Computed values

Calculations on ScCoB4 (Cmmm) with r2SCAN meta-GGA yield an E_f of -0.6 eV per atom.

Calculations on niobium monofluoride (C2/m) with r2SCAN meta-GGA yield a mass density of 5.46 g/cm3, a decomposition energy (negative if stable) of 72 meV per atom, a cohesive energy Ec of 5.70 eV per atom and a total DOS at the Fermi energy of 0.43 per eV per atom.

Calculations on Ti4Mn4H (I4/mmm) with r2SCAN meta-GGA yield a G of 53 GPa and an elastic modulus (E) of 120 GPa.

With r2SCAN+rVV10, we obtain for ScGaSb2 (R3m) a mass density of 5.54 g/cm3, a decomposition energy (negative if stable) of 54 meV per atom, a cohesive energy Ec of 3.82 eV per atom and a total DOS at the Fermi energy of 0.12 per eV per atom.

With r2SCAN+rVV10, we obtain for Bi2TeSe6 (Pnma) an E_f of -0.2 eV per atom.

With r2SCAN meta-GGA, we obtain for the (110) surface of Ca2MnAl3 (C2) a surface formation energy of 1.0 J/m².

Calculations on MgMnFeS3 (P4/nmm) with r2SCAN+rVV10 yield a mass density of 3.65 g/cm3, a decomposition energy (negative if stable) of 59 meV per atom, a cohesive energy Ec of 4.29 eV per atom and a total DOS at the Fermi energy of 0.42 per eV per atom.

With r2SCAN meta-GGA, we obtain for Sc2HfN (C2/m) a V/N of 18 Å^3/atom.

Calculations on the (110) surface of Tl2Nb2O7 (Fd-3m) with r2SCAN meta-GGA (remark: perhaps lowered by a distortion) yield a surface formation energy of 0.7 J/m².

With rev-vdW-DF2, we obtain for S (P4/n) a calculated bandgap energy of 2.2 eV. In experiments on S (native sulfur, Fddd), the band gap is 2.6 eV (approximate).

Calculations on Mn4Ir3Ge (Pmmm) with r2SCAN meta-GGA yield an E_f of -0.3 eV per atom.

Calculations on Ru2WO7 (P21/c) with r2SCAN+rVV10 yield a calculated bandgap energy of 0.0 eV.

Calculations on Zr3Be4B4 (I4/mmm) with r2SCAN meta-GGA yield a net spin moment of 0.0 μB per atom.

With r2SCAN meta-GGA, we obtain for Ti3Mn4Ru2Ge3 (I4/mmm) a G of 63 GPa and an elastic modulus (E) of 164 GPa.

Calculations on BaPdAl2O5 (C2221) with r2SCAN meta-GGA yield a mass density of 4.78 g/cm3, a decomposition energy (negative if stable) of 94 meV per atom and a cohesive energy Ec of 5.68 eV per atom.

Calculations on antimony(III) phosphate (P4/nmm) with derived from diffusion Monte Carlo on cohesion (with LDA's fixed nodes) and from the RPA on formation and cohesion (on r2SCAN's orbitals) yield a RPA underestimation of the cohesive energy of 0.25 eV per atom.

Calculations on RuRe2O6 (P42/mnm) with r2SCAN meta-GGA yield an E_f of -1.5 eV per atom.

Calculations on Mo2Fe2GeSi (Pmc21) (double counting: fixed, bands: r2scan, kelvin: 600) with r2SCAN+DMFT at 600 K with a fixed double counting, paramagnetic yield a PM-state E_gap (DMFT) of 0.0 eV, a maximum single-axis long-lived local moment of the paramagnetic phase from DMFT of 1.00 μB and a largest single-axis instantaneous local moment from dynamical mean-field theory of 1.97 μB.

With AFQMC on cohesion (against r2SCAN), we obtain for BeAl2SiP4 (I-4) a cohesive energy correction ΔE_coh from AFQMC of 0.05 eV per atom.

Calculations on Ta2VN5 (P21/c) with r2SCAN meta-GGA yield an E_f of -1.1 eV per atom.

With DFT (PBEsol), we obtain for Mg2Ta3Be12C10 (P4/mmm) a net spin moment of 0.0 μB per atom.

With r2SCAN+rVV10, we obtain for Y3CuO5 (P21/m) a V/N of 15 Å^3/atom.

Calculations on Mn2IrAl (Pmn21) with r2SCAN meta-GGA yield a max. atomic moment of 3.66 μB, a magnetization of 0.06 T, a Fermi-level spin polarization magnitude of 24 % and an energy of the lowest non-ferromagnetic order relative to the ferromagnetic state of -117 meV per magnetic atom.

With SCAN, we obtain for B28C3 (P1) a calculated bandgap energy of 1.9 eV.

With r2SCAN+rVV10, we obtain for a (0001)-oriented GdBrCl surface (R3m) a surface formation energy of 0.1 J/m².

With r2SCAN meta-GGA, we obtain for Mg2PdPt (I4/mmm) a B0 of 121 GPa.

Calculations on CuAlSn2O6 (C2/m) with r2SCAN+rVV10 yield an E_f of -2.0 eV per atom.

With r2SCAN meta-GGA, we obtain for Hf3MoN6 (P21/c) a mass density of 11.24 g/cm3, a decomposition energy (negative if stable) of 161 meV per atom, a cohesive energy Ec of 6.63 eV per atom and a total DOS at the Fermi energy of 0.07 per eV per atom.

Calculations on FeSi3P5 (P1) with r2SCAN+rVV10 yield a V/N of 16 Å^3/atom.

Calculations on the (101) surface of epsilon1-Cu3Ge (Pmmn) with r2SCAN meta-GGA yield a WF of 4.6 eV. When Cu3Ge (ε1 (orthorhombic), Pmmn) is measured, the work function is 4.47 eV (film, epitaxial on c-plane sapphire, twinned, average over surface, KPFM).

Calculations on In2SiTe5 (P-1) with a learned potential, on a structure that the potential relaxed and DFT didn't yield a mean atomic volume of the structure optimised with a machine-learned potential and not with DFT of 32.39 Å^3/atom, a MLIP formation energy (MLIP-relaxed structure, no DFT relaxation) of -0.262 eV per atom and an energy relative to competing phases from a machine-learning potential, on a geometry optimized with the potential but not with DFT of 46 meV per atom.

Calculations on Fe5Pd (Cmmm) with r2SCAN meta-GGA yield a net spin moment of 2.4 μB per atom.